A Zn atom (bonded to 4 O; 2.80 Å from the defect) at an O vacancy (charge 0; the missing O was bonded to 1 In, 1 Ga and 1 Zn; nearest metals Zn at 1.4 Å, Ga at 1.7 Å, In at 1.9 Å, Zn at 2.8 Å and Zn at 3.4 Å) in amorphous InGaZnO4 of low density (5.53 g/cm³) was studied in HSE06 on r²SCAN geometries (remark: such values missed their lab check; a learned potential made the glass), where its ⁶⁷Zn quadrupolar coupling constant C_Q equals -25.9 MHz.